Simulation summary

compound	symmetry	case	method	remark	result	observed
epsilon-FeO2H	Pmn21	-	r2SCAN+U+rVV10	-	magnetic moment per atom 0.00 μB per atom	-
VCa2O3 (10-12) surface	P-3m1	-	r2SCAN+U	-	ionization energy 1.96 eV	-
NiCs2O3	Cmcm	-	r2SCAN meta-GGA	-	modulus of rigidity (G) 19 GPa; Young modulus 50 GPa	-
NbBiBa2O6	Fm-3m	-	r2SCAN meta-GGA	-	enthalpy of formation -2.68 eV per atom	-
FeY4As4O	I4mm	-	r2SCAN+rVV10	-	maximum local magnetic moment 2.86 Bohr magnetons; J_s 0.00 T; magnitude of the spin polarization at the Fermi level 0.00 %; ferromagnetic stabilization energy relative to the lowest competing magnetic order -301 meV per magnetic atom	-
CrTiN	P4/nmm	double counting: following, bands: r2scan, kelvin: 600	r2SCAN+DMFT at 600 K	-	magnetic-ion contribution to the states at the poorer edge of the DMFT gap (0 if there is no gap or a wide band sets it) 0.00 %	-
antiperovskite AlLu3C	Pm-3m	-	r2SCAN meta-GGA	-	density 8.92 g cm⁻³; ΔE vs. competing phases -109 meV atom⁻¹; cohesive energy per atom 5.42 eV per atom; density of states at the Fermi level 0.09 per eV per atom	-
Sn4Ga2Ag3Li7	P-43m	-	r2SCAN+rVV10	-	magnetic moment per atom 0.00 μB per atom	-
Mo2Nb2SrK3O12	C2/c	double counting: following, bands: r2scan, kelvin: 600	r2SCAN+DMFT at 600 K, paramagnetic	-	DMFT gap in the paramagnetic phase 0.0 eV; m*/m_band (DMFT) 1.43; coefficient of the T-linear electronic heat capacity per formula unit in DMFT 21.5 mJ/(mol K²); max. long-lived local moment m_z (DMFT, PM phase) 0.44 Bohr magnetons; maximum instantaneous local moment along a single axis (DMFT) 1.68 Bohr magnetons	-
Mo3C2H	P-6m2	-	r2SCAN meta-GGA	-	enthalpy of formation -0.11 eV per atom	-
MnAl2Sn	P42/mnm	no spin	r2SCAN meta-GGA	-	enthalpy of formation 0.07 eV per atom	-
Cu2SiO3	P1	-	r2SCAN meta-GGA	-	density 4.30 g cm⁻³; cohesive energy per atom 5.18 eV per atom	-
WCu4O5	Cm	-	r2SCAN meta-GGA	-	average volume per atom 13.1 Å³ per atom	-
Ca2Si	P4/nmm	(201) surface	r2SCAN meta-GGA	-	specific surface energy 0.68 J m-2	-
Zr3O5Se	Pmmn	-	r2SCAN+rVV10	-	enthalpy of formation -3.40 eV per atom	-
Cu3GeO5	P2/m	-	r2SCAN meta-GGA	-	enthalpy of formation -1.07 eV per atom	-
Na12Co4O25C8Cl3	P-1	-	r2SCAN+U	-	calculated minimum direct band gap 1.48 eV	-
MoCrSc2N4	C2	-	r2SCAN meta-GGA	-	average volume per atom 10.4 Å³ per atom	-
Be4BC2N	R-3m	-	r2SCAN meta-GGA	-	magnetic moment per atom 0.00 μB per atom	-
Sb2Po2S	R-3m	-	r2SCAN+D4	-	magnetic moment per atom 0.00 μB per atom	-
Sc5C2	P63/mmc	-	r2SCAN meta-GGA	the magnetic order is undecided	maximum local magnetic moment 0.42 Bohr magnetons; J_s 0.06 T; magnitude of the spin polarization at the Fermi level 12 %; ferromagnetic stabilization energy relative to the lowest competing magnetic order 0.0 meV per magnetic atom	-
Pd2Y2O7	Fd-3m	-	DD-r2SCANH with spin-orbit coupling	-	calculated bandgap energy 2.47 eV	-
Bi4Sn2Cu2Sr	P3m1	-	r2SCAN meta-GGA	-	density 7.33 g cm⁻³; ΔE vs. competing phases 211 meV atom⁻¹; cohesive energy per atom 2.83 eV per atom; density of states at the Fermi level 0.39 per eV per atom	-
Au3Sc2P4	P1	-	r2SCAN+rVV10	-	average volume per atom 19.7 Å³ per atom	-
CrHfP (112) surface	Pnma	-	r2SCAN meta-GGA	-	workfunction 4.00 eV	-
IrAlSr2S5	P3m1	-	r2SCAN meta-GGA	-	enthalpy of formation -1.36 eV per atom	-
SiTeO5	C2/c	-	r2SCAN+rVV10	-	magnetic moment per atom 0.00 μB per atom	-
GaMg3N3	P2/m	-	r2SCAN meta-GGA	-	enthalpy of formation -0.83 eV per atom	-
Mo2BO3F3	R32	-	r2SCAN meta-GGA	-	enthalpy of formation -2.35 eV per atom	-
SrSnO2	P4/nmm	-	r2SCAN meta-GGA	-	calculated minimum direct band gap 1.31 eV	-
RuO4	C2/c	-	r2SCAN+rVV10	-	enthalpy of formation -0.69 eV per atom	formation enthalpy = -240 kJ/mol (monoclinic, 298 K)
TlLaTe2	Fm-3m	-	r2SCAN+rVV10	-	calculated bandgap energy 0.99 eV	-